* Ti3V3Ir2 (space group Pmm2, #25): DFT (r2SCAN) elastic constant (C44) 85.0 GPa, elastic constant (C55) 73.6 GPa, elastic constant (C66) 79.5 GPa
* Sr6IrBi2 (space group P-62m, #189): r²SCAN+rVV10 calculated band gap 0.00 eV